r2SCAN+rVV10 gives ordered Ga0.8Al0.2P (No. 160) a directionally averaged hole effective mass (harmonic mean) of 0.243 m_e.